## hexagonal diamond silicon (P6₃/mmc, no. 194), +4.5% (0001) biaxial strain, out-of-plane dimension fixed
optB86b-vdW results
CBM effective mass: 0.15 m_e
experiment: unstrained Si (phase not stated): electron mass = 0.19 m_e (light electrons (smaller of two masses))

## 2H-tungsten diselenide, (0001) plane strained biaxially by +0.5%
GLLB-SC results
CBM effective mass: 0.47 m_e

## NbVO5 (Cc)
GGA-PBE results
remark: doubtful
CBM effective mass: 1.79 m_e

## Ba₂SnTiO₆ (P4mm, no. 99), [001]–[100] shear strain: +4.5%
r²SCAN results
CBM effective mass: 0.52 m_e

## Mg₄Zn₃O₇ (R3m, no. 160), at a pressure of 2 GPa
PBEsol+D3 results
CBM effective mass: 0.30 m_e

## Hf₂SnS₃Se₃, 2D sheet, biaxial in-plane strain ε = -3%
GGA-PBEsol results
remark: doubtful: the gap is so narrow that the bands may be inverted
CBM effective mass: 0.33 m_e

## K₅NaTe₃ (P6̄2m, no. 189)
GGA-PBE results
CBM effective mass: 0.24 m_e

## MgCdZn₂O₄ (P3m1, no. 156)
GGA-PBE results
CBM effective mass: 0.15 m_e